DFT results

We ran LAK with a full core hole on r2SCAN geometries on an O atom (of a hydroxyl; neighbours Ga at 2.01 Å (which has 5 O), Zn at 2.01 Å (4 O), Zn at 2.10 Å (5 O); H at 0.971 Å; 0.97 Å from the defect) at interstitial H (charge +1; as a hydroxyl; nearest metals Ga at 2.4 Å, Zn at 2.4 Å, Zn at 2.5 Å, Zn at 2.8 Å and Ga at 2.9 Å) in amorphous-phase InGaZnO₄ (1 eV line broadening, absolute energy scale set by the measured peak of ZnO) (remark: such values missed their lab check; a learned potential made the glass) and found that its O K-edge onset energy (σ = 0.25 Mb) is 534.03 eV, its O K-edge absorption centroid position in the 528–548 eV window is 539.53 eV and its energy of the absorption maximum in the single-peaked O K-edge spectrum is 536.6 eV.